Simulation summary

Task: estimate the r²SCAN on r²SCAN+rVV10 geometries result for intact adsorbed InMe3 on bare amorphous Al2O3 (coverage 0.90 per nm²) (remark: one small patch, and a learned potential made the glass; partly dissociated, with a bond stretched by over 18%; at best metastable, as a reacted form is lower).
Answer: adsorption-induced vacuum level shift ΔE_vac (relative to the surface without adsorbate) -0.70 eV